First-principles data

formation of Mo(BCl₂O)Cl₄ from MoOCl₃ and BCl₃ via gas-phase addition
functional: PW6B95-D3(BJ)//ωB97X-D3(BJ)
remark: not checked against measurements
transition-state enthalpy at 298 K relative to the separated reactants, doublet path, step 1 of 2: -0.8 kJ mol⁻¹

β-Ga₂O₃, substitutional Ca impurity at the Ga site next to a substitutional Li impurity at the Ga site (CaGa–LiGa), charge 0, spin 1/2, on the Ga site with 4 O at a mean 1.84 Å and the Ga site with 6 O at a mean 2.00 Å, about C1 symmetry, nucleus: Ga with 5 O at 1.87 to 2.04 Å, 3.95 Å from the atom with the most spin
functional: r2SCAN on HSE06 geometries
⁶⁹Ga quadrupolar coupling constant CQ: 26.8 MHz
atomic spin population (Voronoi partitioning): 0.001 electrons

β-Si₃N₄, substitutional Mg impurity at the Si site next to an interstitial H atom (Mg_Si–Hᵢ), overall spin moment 1 μB when the defect charge is -2, 0 μB when it is -3
functional: HISS
remark: one charge is never the lowest (negative U); it has rearranged away from the named sites; the pair isn't bound at some charges; one vibration describes it poorly; such values missed their lab check
SHR in charge state -2, from the geometry of charge state -3: 41
energy of the effective phonon mode at charge -2, 1D configuration coordinate for the -2/-3 transition: 54 meV
SHR in charge state -3, from the geometry of charge state -2: 18
energy of the effective phonon mode at charge -3, 1D configuration coordinate for the -2/-3 transition: 103 meV
full width at half maximum of the emission band at 0 K for hole capture at charge -3: 0.64 eV

Si₃₀C₁₀O₅₅H₃₀ model of organosilicate glass (SiCOH) with a methyl-to-silicon ratio of 1:3, reaction Si-O + CH3OH → Si-OCH3 + H-O of one molecule with one Si-O bond, one site chosen for a low-lying TS, d(Si–O) = 1.63 Å, ∠Si–O–Si = 126°, 4 O on the attacked Si, 2 Si on the leaving O
functional: rev-vdW-DF2 on r2SCAN+rVV10 geometries
remark: barely checked against measurements; the glass is a bond-switching model; probably about 0.2 eV too low, to judge by coupled cluster on molecules
ΔE‡ (relative to the separated gas molecule and glass): 0.28 eV
activation energy Ea from the lowest-energy pre-reaction state at the bond: 0.86 eV

α-GaN, substitutional Sn impurity at the Ga site next to a N monovacancy (SnGa–VN), charge +1, spin 1/2, about C1 symmetry, nucleus: Ga with 4 N at 1.94 to 1.96 Å, 5.18 Å from the atom with the most spin
functional: DD-PBE0 on HSE06 geometries
remark: the isotropic part lacks core polarization
⁶⁹Ga isotropic hyperfine coupling: 50.5 MHz
b(⁶⁹Ga) (axial hf term, A∥ = a + 2b): 3.42 MHz

oxidation of Si(OH)₃–SnH₃ (SiGeSn model cluster) at the Si–Sn bond by CH3COOOH(aq), 3 additional H2O treated explicitly, etchant at 1 mol dm⁻³, oxidation in one elementary step as an alternative to the lowest route found
functional: ωB97M-V/SMD//B3LYP-D4
remark: this method missed its lab check
effective activation Gibbs energy at 25 °C (maximum rise above the lowest preceding minimum, reactants included): 73.9 kJ mol⁻¹

aqueous cleavage of the Si-H bond of SiF₃-H by HF with H₃O⁺, associative route in 1 M pre-associated etchant with 3 extra explicit solvent waters
functional: B3LYP-D4/C-PCM
remark: this method missed its lab check
G(top) − G(bottom) at 25 °C for the two points that set the ωB97M-V barrier: 89.0 kJ mol⁻¹

a bilayer of MoSiGeN4 (N-Si-N-Mo-N-Ge-N from the bottom) on WSi2N4 in AbBcBbA BaAcAaB stacking, sites lettered from the bottom, anions in capitals, strained to a common lattice
functional: rev-vdW-DF2
remark: not checked against measurements
computed band gap Eg: 1.31 eV

monoclinic HfO2 (space group P21/c), Si on Hf's site next to Ti on Hf's site, charge -1, C1 symmetry, local vibrational mode: the 3rd highest of 3, mainly a stretch of O-Si
functional: PBEsol at r2SCAN's lattice
remark: its lab check passed, but had no case like this; may lie within the host's longitudinal optical band
harm. freq.: 822 cm-1

MgZn₇Se₈ (space group F4̄3m, no. 216), substitutional Nb impurity at the Mg site (NbMg), alloy with ordered site occupancies
functional: DFT-r2SCAN
remark: the spin is unsure
local magnetic moment on the Nb atom in charge state 0, within its PAW sphere: 1.88 μ_B

amorphous InGa₃Zn₂O₈ with an amorphous Al₂O₃ overlayer, O atom (bonded to 2 Ga at 1.84 to 1.93 Å and 1 In at 2.16 Å; 1.5 Å from the defect's centre; 6.6 Å into the amorphous InGa3Zn2O8 from the interface) at an O vacancy (charge +2; 6.5 Å into the amorphous InGa3Zn2O8 from the interface) in a stack
functional: r2SCAN ΔSCF on HSE06 geometries
remark: atoms' shifts narrowly missed their lab check; one small model of the interface; includes a wider rearrangement of the stack; atoms move off their sites
O 1s binding energy shift relative to the average inside the defect-free amorphous InGa₃Zn₂O₈: 1.01 eV

initially clean Cu(100) with 1.0 Cl atoms added per nm², recoil ejection of CuCl from the surface, kick along the outward normal to the group CuCl as a whole with ligands that it shared with its neighbours, which has 8 Cu-Cu and 3 Cl-Cu bonds to the surface and whose Cu lies 1.67 Å below the highest atom, 1.01 nm² cell at 0 K
functional: r2SCAN molecular dynamics
remark: not checked against measurements
estimated final outward KE of escaped CuCl following a recoil of 5.193 eV: 0.25 eV
estimated final outward KE of escaped CuCl following a recoil of 7.453 eV: 2.65 eV

gaseous BiCl, name: bismuth monochloride
functional: binary-encounter-Bethe (BEB) theory on G0W0 levels//ωB97X-D3(BJ)
remark: not checked against measurements
σ_ion (total, electron impact, 10 eV): 0.486 Å²
σ_ion (total, electron impact, 12 eV): 1.20 Å²
σ_ion (total, electron impact, 15 eV): 2.91 Å²
σ_ion (total, electron impact, 20 eV): 5.07 Å²
σ_ion (total, electron impact, 30 eV): 7.56 Å²
σ_ion (total, electron impact, 50 eV): 8.90 Å²

Ba-substituted rocksalt SrO (4 Ba_Sr per 16-f.u. cell), single stress-free SQS cell, P1, axes apc ≤ bpc ≤ cpc
functional: DFT-PBEsol
remark: not checked against measurements
a-axis length: 5.221 Å
cell length b: 5.222 Å
c: 5.225 Å
cell volume per formula unit: 35.61 Å^3
largest departure of a unit-cell angle from 90°: 0.2 deg

HfN (space group Fm3̄m, no. 225), freestanding 1.17 nm thick membrane with (111) surface orientation, made, thickness 9 atomic layers, two Hf-terminated surfaces, T = 300 K, I ∥ [101̄]
functional: DFT-r2SCAN
remark: not checked against measurements; magnetic here, unlike the bulk, perhaps spuriously; functionals differ widely on its moments
Sharvin conductance per width GSh/W at a Fermi-level offset of -0.2 eV: 8.44 G₀/nm
Sharvin conductance per width GSh/W at a Fermi-level offset of -0.1 eV: 8.44 G₀/nm
Sharvin conductance per width GSh/W at a Fermi-level offset of +0.1 eV: 8.58 G₀/nm
Sharvin conductance per width GSh/W at a Fermi-level offset of +0.2 eV: 9.66 G₀/nm

amorphous InGaZnO4 with 6.9 OH per nm², band of the Hf-Cl stretch of Cl bonded to Hf (the lower in wavenumber of 2 such; one mode per cell) at the reacting site before the step O-H* + O-HfCl3* → (O)2HfCl2* + HCl (earlier: HfCl4 binds at O-H and loses Cl as HCl), 1.2 nm² cell
functional: rev-vdW-DF2
remark: one small patch, and a learned potential made the glass
bond length averaged over the stretching bonds: 2.420 Å